Calculated properties

[r2SCAN] Ag5Ba6Ga in C2/m, #12, indium dopant on a silver site (In_Ag) (site 3 of 3), 1/10 substitution: unit cell dimension a = 10.09 Å, length of lattice vector b = 17.32 Å, lattice parameter c = 5.766 Å, mean distance between the dopant and its 14 nearest neighbours = 3.779 Å, ΔV/V (per-atom volumes) = 1.126 %
[HSE12s] Mn5Nb4Zr(101) surface in P4/mmm, #123, film thickness 9.0 Å: electronic DOS in a window of about ±0.2 eV centered on the Fermi energy = 0.544 states/eV per atom, near-EF spin polarization = -15.29 %, highest spin moment of any atom = 4.350 Bohr magnetons
[LDA] Hf6In2Pd in P-62m, #189: electronic DOS in a window of about ±0.4 eV centered on the Fermi energy = 1.007 states/eV per atom
[PBEsol] LaP2Pd4 in P4_2/mnm, #136, carbon dopant on a phosphorus site (C_P), 1/8 substitution: substitution energy E_sub = 3.96 eV
[vdW-DF-C09] Ca2IrPt3Si4 in C222, #21, zirconium dopant on a calcium site (Zr_Ca), 1/6 substitution (remark: doubtful: it includes the strain energy of another functional's geometry): substitution energy E_sub = 0.42 eV
[PBEsol] BaPPd in P2_13, #198, neutral phosphorus interstitial (P_i), 24-atom supercell: electronic DOS in a window of about ±0.4 eV centered on the Fermi energy = 0.415 states/eV per atom
[r2SCAN+SOC] GaIrRhZn(110) surface in F-43m, #216, film thickness 8.5 Å: surface formation energy = 1.94 J m-2
[HSE06] Br3KSr(100) surface in Cmcm, #63, film thickness 8.8 Å: electron affinity χ = 2.30 eV
[HSE06+D3] Ga2In6Se7Te in Cm, #8, nanosheet, 2 monolayers: nearest-neighbor distance averaged over all atoms = 2.583 Å, thickness t measured between outermost atomic centres = 13.98 Å, average layer spacing d_avg = 8.603 Å
[PBEsol] BaPdAg2 in R-3m: V/N = 25.2 Å3/atom
[MGGAC] CuInS2, (010) film, about 8 Å thick (on the ordered crystal's own axes), with O for the outermost S: electron affinity χ = 4.12 eV
[HSE06] CoCuH6K2 in P-3m1, #164: calculated Eg (direct) = 2.742 eV
[r2SCAN] Ge3RhY3 in P-1, #2: electronic DOS in a window of about ±0.4 eV centered on the Fermi energy = 0.511 states/eV per atom
[r2SCAN] Se4V5(110) surface in I4/m, #87, film thickness 19.5 Å: calculated bandgap = 0.00 eV
[LDA] Ti3N in R-3c, (10-10) surface, 4.4 Å film (remark: doubtful: it includes the strain energy of another functional's geometry): surface formation energy = 2.65 J m-2
[r2SCAN] AlO3Sc perovskite, silver dopant on an aluminum site (Ag_Al), 1/8 substitution: calculated largest energy gap near the Fermi level = 3.080 eV, calculated HOMO-LUMO gap = 0.935 eV
[PET-MAD-S 1.6 (machine-learned potential)] Pt5S4Se6 in P-3m1, #164, neutral selenium vacancy (V_Se) (site 3 of 3), 60-atom simulation cell, with respect to the elemental phases (remark: doubtful: it includes the strain energy of another functional's geometry): defect formation energy = 2.23 eV
[HSE12s] BC5Mo2Si2Ta2 in Cm, #8, dopants close together: electronic DOS in a window of about ±0.4 eV centered on the Fermi energy = 0.369 states/eV per atom
[LDA] Y2IrNi3 in R-3m, neutral Ir vacancy, 24-atom cell: electronic DOS in a window of about ±0.4 eV centered on the Fermi energy = 0.809 states/eV per atom
[r2SCAN] Co2Fe3Pt4 in C2/m, #12: average nearest-neighbor distance around Fe (CN = 12) = 2.669 Å
[r2SCAN+SOC] SbTaTi(001) surface in I4/mmm, #139, film thickness 21.4 Å: E_vac − EF = 3.52 eV
[PBEsol] Al3Cu3Ni2(10-10) surface in P-62m, #189, film thickness 16.8 Å (remark: doubtful: the k-mesh, or the interpolation on it, may be too coarse): electronic DOS in a window of about ±0.2 eV centered on the Fermi energy = 0.420 states/eV per atom
[r2SCAN+D3(BJ)] AsGa2In2Sb3(11-20) surface in P3m1, #156, film thickness 6.6 Å: ionization potential = 5.14 eV
[PET-OMat-S (machine-learned potential)] Ti2Rh3Cu in P-3m1: V/N = 14.2 Å3/atom